Simulation summary

Hf₁₆.₆₇O₆₆.₆₇Si₁₆.₆₇ glass, Ag-for-Hf substitution, mean of the individual site values by r²SCAN (remark: the same calculation in HSE06 failed its lab check; a learned potential made the glass) -> transition level above valence band (0/-1) 0.58 eV, transition level above valence band (-1/-2) 1.33 eV, transition level above valence band (-2/-3) 1.66 eV, transition level above valence band (0/-2) 0.95 eV, transition level above valence band (-1/-3) 1.49 eV